Simulation summary

[PET-OMat-S (machine-learned potential)] hexagonal InN, under biaxial strain of +1.5% in the (10-10) plane: frequency of the lowest Γ-point optical mode (negative values denote imaginary frequencies) = 84.67 1/cm
[WC] LiCuO (lithium copper oxide) (space group I4/mmm): directional harmonic mean hole mass ⟨1/mh*⟩⁻¹ = 3.134 m₀
[PBE+D3(BJ)] Sn2S2SeTe (space group P3m1), under uniaxial strain of -1% in the [0001] direction: cell volume per atom = 25.0 Å³ per atom
[PBE+D3(BJ)] 1T-HfS2 (space group P-3m1), +1.5% biaxial strain in the (0001) plane: frequency of the lowest Γ-point optical mode (negative values denote imaginary frequencies) = 148.1 1/cm, mean high-frequency relative permittivity = 8.631, direction-averaged n(0) = 2.938 [experimental value: unstrained HfS2 (CdI2 type, P-3m1): electronic permittivity = 5.3 (in the basal plane, 298 K, infrared reflectance); unstrained HfS2 (P-3m1): refractive index = 2.49]